DFT results

reaction Al(N(CH3)2)(CH3)* → Al(N(CH3)2)* + CH3* on Mo(111)
functional: RPBE//rev-vdW-DF2
forward activation barrier from the adsorbed reactant: 0.33 eV

the reaction CH3CH(CH3)CH2CH(CH3)CH3* → CH3CH(CH3)CH2C(CH3)CH3* + H* on Ru(10-11)
functional: r²SCAN+rVV10//rev-vdW-DF2
remark: the same calculation in rev-vdW-DF2 missed its lab check
forward activation barrier from the adsorbed reactant: 0.72 eV
transition-state energy referenced to the vapor-phase reactant: -0.34 eV

RhCl(CO)2(a) → RhCl(CO)(a) + CO(a) on the rhodium (111) surface
functional: optB88-vdW//rev-vdW-DF2
remark: the same calculation in rev-vdW-DF2 missed its lab check
forward activation barrier from the adsorbed reactant: 0.27 eV
transition-state energy referenced to the vapor-phase reactant: -3.26 eV